Calculations on an O atom (neighbours Ga at 1.81 Å (which has 4 O), Ga at 1.86 Å (4 O), In at 2.08 Å (5 O)) in low-density amorphous structure of InGaZnO$_{4}$ at 4.75 grams per cubic centimetre (defect-free, quenched sample 4, 1 eV broadening, energy scale calibrated to ZnO's measured peak) with r²SCAN with half a core hole (remark: not checked against measurements; a learned potential made the glass) yield a peak cross-section of the O K-edge absorption (1st of 3 peaks) of 1.18 Mb, a peak cross-section of the O K-edge absorption (2nd of 3 peaks) of 1.13 Mb and a peak cross-section of the O K-edge absorption (3rd of 3 peaks) of 0.44 Mb.